DFT results

amorphous In-Ga-O with In:Ga = 2:1, In atom (bonded to 5 O; 3.62 Å from the defect) at an O vacancy (charge +2; the missing O was bonded to 2 In and 2 Ga; nearest metals Ga at 2.3 Å, Ga at 2.3 Å, In at 2.4 Å, In at 2.4 Å and In at 3.6 Å); LAK on r2SCAN geometries (remark: such values missed their lab check, which had only other elements; a learned potential made the glass); quadrupole coupling C_Q of ¹¹⁵In 131 MHz